Computed values

the gas-phase dissociative ionization e⁻ + Zn(NMe2)2 → Zn(NMe2)⁺ + NMe2 + 2 e⁻ was studied in B2GP-PLYP-D3(BJ)//ωB97X-D3(BJ) (remark: not checked against measurements), where its thermochemical onset at 0 K equals 10.23 eV. electron-impact polar dissociation of SbBr gas to Br⁻ + Sb⁺ was studied in ωB97M-V//ωB97X-D3(BJ) (remark: not checked against measurements; an atom's spin-orbit lowering may be too small), where its thermochemical onset at 0 K equals 7.93 eV. Within ωB97M-V//ωB97X-D3(BJ), the gas-phase dissociative electron attachment e⁻ + Sn(OtBu) → Sn⁻ + OtBu (remark: not checked against measurements) is found to have a thermochemical onset at 0 K of 2.10 eV. the gas-phase dissociative ionization e⁻ + CF3CO → CF2CO⁺ + F + 2 e⁻ (parent molecule: trifluoroacetyl radical) was studied in PBE0-D3(BJ)//ωB97X-D3(BJ) (remark: not checked against measurements), where its thermochemical onset at 0 K equals 13.06 eV. Within CCSD(T)//ωB97X-D3(BJ), the HfH2(SH) + H⁻ channel of DEA to gaseous HfH3(SH) (remark: not checked against measurements) is found to have a thermochemical onset at 0 K of 2.63 eV. Within PBE0-D3(BJ)//ωB97X-D3(BJ), the gas-phase dissociative electron attachment e⁻ + InMe(SMe) → In(SMe)⁻ + CH3 (remark: not checked against measurements) is found to have a thermochemical onset at 0 K of 0.37 eV. electron-impact cracking of RuOBr4 gas to RuBr4⁺ + O + 2e⁻ was studied in CCSD(T)//ωB97X-D3(BJ) (remark: not checked against measurements; some of this molecule's thresholds have a large triples correction), where its thermochemical onset at 0 K equals 12.55 eV. dissociative electron attachment to gas-phase LaH2(NH2) yielding LaH(NH2)⁻ + H was studied in r2SCAN-D4//ωB97X-D3(BJ) (remark: not checked against measurements), where its thermochemical onset at 0 K equals 2.32 eV.